First-principles data

ωB97M-V//ωB97X-D3(BJ) gives gaseous Ta(O)Me2⁻ (anion of: dimethyloxotantalum) a ground-state spin multiplicity of 1. transition-state theory on rev-vdW-DF2//r2SCAN+rVV10 predicts that the etch step *OH + *OH → *O + H2O(g) (H2O forming from OH and a neighbouring OH; once the site has reacted with 2 HCl) on bare amorphous HfO2 (1.19 nm² cell) (remark: not checked against measurements; one patch of a glass that a learned potential made; the initial surface may have a lower form; the products lie above the transition state) has a log10 of the rate constant of crossing the barrier in s⁻¹ (25 °C) of -5.4, a log10 of the rate constant of crossing the barrier in s⁻¹ (250 °C) of 2.5 and a log10 of the rate constant of crossing the barrier in s⁻¹ (600 °C) of 6.8.